Within DFT (r2SCAN), Ag4 Al1 Ga3 Sr2 [P-4m2, no. 115] is found to have an unscreened Drude plasma energy of 5.17 eV, a smallest principal Drude plasma energy ħω_p of 3.43 eV, a position of the lowest plasmon resonance of 10.16 eV, a −Re(ε)/Im(ε) at a wavelength of 633 nm of 1.2, a fraction of incident sunlight absorbed by an opaque specimen of 27 % and a fraction of daylight transmitted by a 10-nm-thick film of 35 %.
Within r²SCAN+rVV10, K2Li2PaSe4 [C2/m] is found to have an atomic volume of 26.2 Å^3/atom.
Ba2 In1 Sn2 [C2/m, no. 12] was studied in DFT (r2SCAN), where its compression modulus equals 32 GPa.
O12 Pa2 Y5 [C2/m, no. 12] was studied in DFT (r2SCAN), where its Pa spin moment magnitude (with SOC) equals 0.30 Bohr magnetons and its net spin magnetisation including spin-orbit coupling equals 0.98 μB per formula unit.